DFT results

compound  symmetry  method  formation energy per atom [eV atom⁻¹]
Ho3FeB7  Cmcm  r²SCAN  -0.65
Y2In3Ga2  Cmmm  r²SCAN  -0.54
C18H12O14Y2  P-1  r2SCAN+rVV10  -0.99
Y3PtZn3Si2  P-62m  r²SCAN  -0.83
Mg2Ag3Ga4  C2/m  r²SCAN  -0.04
Y2CS  P6_3/mmc  r²SCAN  -1.51
La5ZnSe4  I4/mmm  r2SCAN+rVV10  -1.85
Li4V2F9  P-3c1  r2SCAN+U  -3.14
ZnNiFeF6  P42nm  r2SCAN+U  -2.48
C6H13Cl2NO  P-1  r2SCAN+rVV10  -0.30
Pd8PtAs2  C2/m  r²SCAN  -0.23
Cs2LiBiF6  Fm-3m  r²SCAN  -2.86
TmBe13  Fm-3c  r²SCAN  -0.20
Y4ZnTe3  Cmmm  r2SCAN+rVV10  -1.28
HgFe2Br6Cl2  P-3  r2SCAN+U+rVV10  -0.64
Mg5Pd3  I4/mcm  r²SCAN  -0.53
V4AuAl3  Immm  r²SCAN  -0.24
Ti3O  P312  r²SCAN  -1.52
SrPd2Sb  R-3m  r²SCAN  -0.80
Ca2Mg5Ag3  Cmc21  r²SCAN  -0.18
Sc4Pd2Ga5  P2/m  r²SCAN  -0.69
ZrMn2Ni9  P4/mmm  r²SCAN  -0.24
VAl5  P6_322  r²SCAN  -0.17
Pd3Au2Zn2  R-3m  r²SCAN  -0.32
La2Cu2Sn3  Cmcm  r²SCAN  -0.61
Na2CePuSe4  P2/m  r2SCAN+rVV10  -1.86
NaTlRuBr6  C2  r2SCAN+rVV10  -0.76
NaSr2BiO  P4/mmm  r2SCAN+rVV10  -1.75
FeRh4Si2  R-3m  r²SCAN  -0.68
Ce2RhSi3  P6/mmm  r²SCAN  -0.96
BaPuTiO6  P-31c  r2SCAN+U  -3.02
Nd2Co2Al  Immm  r²SCAN  -0.15